Crystal & Symmetry & Case & Method & Remark & Maximum site-projected spin moment [Bohr magnetons] \\
\hline
NiPd4Fe4(100) & #139 & 8.0 Å thick film & HSE06 & - & 3.476 \\
Cu3SrO4 & #123 & - & HSE06 & - & 0.758 \\
wolframite-type TaScO4 & - & Ir substitutional on Ta (Ir_{Ta}), with 25% iridium & GGA-PBEsol & doubtful: two programs disagree under PBEsol & 0.864 \\
VScAs2O8 & #12 & - & r²SCAN & - & 1.849 \\